Simulation summary

At the HSE06 level, Cl1 Cu1 F1 (Pmmn) shows a calculated monolayer band gap of 3.40 eV. At the HSE06 level, Ag1 F1 S1 Sr1(102) surface (P4/nmm) (AgF-terminated, with S beneath, from the bulk band edges) shows an electron affinity χ of 2.8 eV. At the r2SCAN level, the (411) facet of Ga-1212 (Sr2YCu2GaO7) (Sr-terminated, with Cu2O4 (out of Cu2O5) and Y2O beneath, from the bulk band edges) shows an electron affinity χ of 4.1 eV. According to r2SCAN, the (001) surface of Sr2YNbO6 (P21/c) (ending in O over 2 Sr, from the bulk band edges) has an electron affinity χ of 0.7 eV. At the r2SCAN+rVV10 level, Au1 Ba1 Gd1 Se3(010) surface (Cmcm) (terminated by half a layer of Ba, with 2 Se beneath, from the bulk band edges) shows an electron affinity χ of 1.1 eV. At the r2SCAN level, a neutral Ta vacancy in NaGeTaO5 (C2/c) (Ta-rich) shows a formation energy before geometry optimization of 20.67 eV and a change in total magnetic moment of 1 Bohr magnetons. According to r2SCAN, B2 Ni2 Tb1(101) surface (C2/c) (NiB-terminated, with Tb beneath) has a surface energy per unit area of 2.4 J m-2. According to HSE06, Ta diffusing interstitially in O2 Ti1 (I4_1/amd) (anatase, q = +5) (remark: In r2SCAN a form with the displaced host atom further from the guest, or the host further rearranged, lies up to 0.3 eV below the lowest compact form) has a migration barrier for 3D percolation of 2.34 eV. According to r2SCAN, Al1 Cr1 S4 Zn1(110) surface (Imma) (terminated by half a layer of Zn, with 2 S beneath, from the bulk band edges) has an electron affinity χ of 4.5 eV. According to HSE06, S on the O site adjacent to an interstitial N atom in monoclinic HfO2 (remark: S_O–N_i(-1) can rearrange into a lower defect; S_O–N_i can rearrange into a lower defect; N_i can rearrange into a lower defect; a level of S_O–N_i may be missing) has an association energy (S_O× + N_i′ -> (S_O-N_i)′, positive = bound) of 0.10 eV. According to r2SCAN, O12 V1 Y6(21-34) surface (R-3) (O12 V1 Y6-terminated, with O12 V1 Y6 beneath) has a shift of the outer V atoms toward the vacuum, relative to the slab midplane of -0.42 Å. According to r2SCAN with HSE06 band edges, a Se vacancy in ordered BeTe0.6Se0.4 (I-4m2) (in the growth that favours it most) has a defect formation energy at the valence band maximum (q = +2) of 0.75 eV, a defect formation energy at the valence band maximum (q = +1) of 2.03 eV and a defect formation energy at the valence band maximum (q = 0) of 3.49 eV. According to r2SCAN+rVV10, ordered SnI0.5Br1.5 (C2/m) has an E_f of -0.7 eV per atom. According to r2SCAN+rVV10 with HSE06 band edges, Mg on the As site in As2 Se3 (C2/m) (site 4i at 0.3 0 0.86) has an ε(0/−1) − Ev of 0.00 eV and an Ec − ε(0/−1) of 1.05 eV. According to r2SCAN, hole self-trapping in Cu2 S1 Si1 Te3 Zn1 (Cm) (remark: no self-trapped carrier was found) has a self-trapping energy EST of 0.00 eV. According to r2SCAN with HSE06 band edges, a Pr vacancy in Ho3 Pr1 S6 (P2_1/m) (remark: further charges may be stable; 4f levels left out) has an ε(+1/−1) − Ev of 0.63 eV, an Ec − ε(+1/−1) of 1.16 eV, an ε(−1/−3) − Ev of 0.95 eV and an Ec − ε(−1/−3) of 0.84 eV. At the PBE0 level, F on the O site adjacent to an interstitial H atom in C-type Sc2O3 shows an ε(+2/0) − Ev of 3.87 eV, an ε(0/−1) − Ev of 5.92 eV and an ε(−1/−2) − Ev of 5.99 eV. At the r2SCAN level, Ga1 Pd2 U1(100) surface (Pnma) (U-terminated, with Ga beneath) shows a magnetization integrated within the sphere around each topmost U atom of 2.68 Bohr magnetons. According to r2SCAN+rVV10, InMo6Te6 (C2/m) has an interlayer d-spacing of the bulk of 7.46 Å and a shortest interlayer contact distance d_min of 3.94 Å. According to r2SCAN, Mg2 Pd1 Sr1(001) surface (Cmcm) (Mg-terminated, with SrPd beneath) has a half the trace of the surface stress tensor (tensile positive) of 0.6 N/m. At the r2SCAN+rVV10 level, a substitutionally disordered alloy of Zn0.5Cd0.5S (P6_3mc) shows a ΔE_mix of 15.0 meV/atom, an interaction parameter of mixing Ω_mix of 0.120 eV per shared site, a crystallographic density Dx of 4.56 g/cm³ and a (V − V_Vegard)/V_Vegard of -0.3 %. At the HSE06 level, tetragonal spinel CuCr2O4(001) surface (Cu-terminated, with Cr2O4 beneath, from the bulk band edges) shows an electron affinity χ of 3.8 eV. According to r2SCAN, B2 S4 Sr1(01-12) surface (R-3) (S-terminated, with SrB beneath, from the bulk band edges) has an ionization potential (IP) of 6.8 eV. At the r2SCAN+rVV10 level, CsOH·3H2O(100) surface (P2_1/c) (terminated by 2 H, with 2 O beneath and, on the other side, terminated by 2 H, with OH beneath) shows a mean surface excess energy per unit area of 0.33 J m-2, an energy of occupied surface states above the valence band maximum of 0.22 eV, an energy separation of unfilled surface states below the conduction-band bottom of 0.23 eV and a mean surface stress (fxx + fyy)/2 (tension positive) of 0.3 N/m.